Computed values

crystal, case, theory, remark, energy change on moving the solute from a substitutional site in bulk Mo to the segregation site [eV]
W at the Σ9 (114)[1-10] symmetric tilt grain boundary in bcc Mo, "substituting on the most open Mo site, one solute atom per 0.84 nm²", r2SCAN, this method missed its lab check, 0.19